Computed values

## CuInGe2O6 in R3
PBEsol results
elastic tensor component C33: 232.8 GPa
elastic tensor component C44: 74.90 GPa
Poisson's ratio (Hill): 0.282
longitudinal wave velocity of the polycrystalline aggregate: 6.452 km/s
transverse wave speed c_T in a polycrystalline solid: 3.556 km/s
elastic Debye temperature θ_D: 544.2 K

## Rb4KH5 in R-3m
LDA results
elastic tensor component C33: 28.42 GPa
elastic tensor component C44: 13.85 GPa
Poisson's ratio (Hill): 0.220
longitudinal wave velocity of the polycrystalline aggregate: 3.361 km/s
transverse wave speed c_T in a polycrystalline solid: 2.014 km/s
elastic Debye temperature θ_D: 231.1 K